Computed values

unsupported 2-cation-layer (111) slab cleaved from ferroelectric o-HfO2 (Pca21), polar axis [001], F-substituted surfaces, 4 O per 45 Å² on each face exchanged for 2 F apiece | r2SCAN+rVV10 (remark: not checked against measurements; it may have no barrier to the lower form; only metastable) | mean bond length of F bound to 1 cation (at the polarization's negative face): 1.88 Å | mean Bader charge of F bound to 1 cation (at the polarization's negative face): -0.64 e | average M–F_2c bond length on the negative polar face: 2.08 angstrom | average Bader charge of F bonded to 2 cations at the negative polar face: -0.72 e | average M–F_3c bond length on the negative polar face: 2.19 angstrom | average Bader charge of F bonded to 3 cations at the negative polar face: -0.76 e